DFT results

PET-OMat-S (machine-learned potential) gives Ba3Hf2Se7 (space group I4/mmm) a C44 of 19.64 GPa, a Voigt-Reuss-Hill Poisson ratio ν_VRH of 0.287, a polycrystalline longitudinal sound velocity of 3.752 km s⁻¹, a polycrystalline transverse sound velocity of 2.050 km s⁻¹ and an elastic Debye temperature θD of 217.8 K. r²SCAN gives Ga₅P₂AsSb₂ (space group I4̄m2) (cell parameters taken from In₅P₂AsSb₂) a C44 of 30.01 GPa, a Voigt-Reuss-Hill Poisson ratio ν_VRH of 0.007, a polycrystalline longitudinal sound velocity of 3.798 km s⁻¹, a polycrystalline transverse sound velocity of 2.676 km s⁻¹ and an elastic Debye temperature θD of 278.6 K. PET-OMat-S (machine-learned potential) gives Ta₂Cr₃Ru (space group R3̄m) a C44 of 57.17 GPa, a Voigt-Reuss-Hill Poisson ratio ν_VRH of 0.380, a polycrystalline longitudinal sound velocity of 5.038 km s⁻¹, a polycrystalline transverse sound velocity of 2.220 km s⁻¹ and an elastic Debye temperature θD of 307.8 K. GGA-PBEsol gives Fe8Li3ZnGe4 (space group I4/mmm) a C44 of 72.72 GPa and a largest local spin magnetic moment μ_spin of 1.840 Bohr magnetons. EAM (force field) predicts that Ni₈Ag (space group I4/mmm) has a C44 of 94.87 GPa, a Voigt-Reuss-Hill Poisson ratio ν_VRH of 0.309, a polycrystalline longitudinal sound velocity of 5.051 km s⁻¹, a polycrystalline transverse sound velocity of 2.658 km s⁻¹ and an elastic Debye temperature θD of 389.7 K. PET-OMat-S (machine-learned potential) gives Y₅CoAg₄ (space group P4/mmm) a C44 of 30.96 GPa, a Voigt-Reuss-Hill Poisson ratio ν_VRH of 0.330, a polycrystalline longitudinal sound velocity of 3.895 km s⁻¹, a polycrystalline transverse sound velocity of 1.963 km s⁻¹ and an elastic Debye temperature θD of 230.2 K. MACE-MPA-0 (machine-learned potential) gives Fe₆C₃N₂ (space group R3̄m) (cell parameters taken from Al₆C₃N₂) a C44 of 29.66 GPa, a Voigt-Reuss-Hill Poisson ratio ν_VRH of 0.426, a polycrystalline longitudinal sound velocity of 4.636 km s⁻¹, a polycrystalline transverse sound velocity of 1.666 km s⁻¹ and an elastic Debye temperature θD of 249.3 K. PET-OMAD-S (machine-learned potential) predicts that WHf₄C₅ (space group R3m) has a C44 of 48.07 GPa, a Voigt-Reuss-Hill Poisson ratio ν_VRH of 0.401, a polycrystalline longitudinal sound velocity of 4.528 km s⁻¹, a polycrystalline transverse sound velocity of 1.838 km s⁻¹ and an elastic Debye temperature θD of 252.0 K.